crystal, case, method, remark, mean Bader charge of NH bound to 3 cations (at the surface) [e]
6-cation-layer free-standing (10-10) slab of hexagonal wurtzite AlN (P63mc), "2×1 cell, with 3 HF taken up on each face per 31 Å² cell", r2SCAN+rVV10, not checked against measurements, -1.60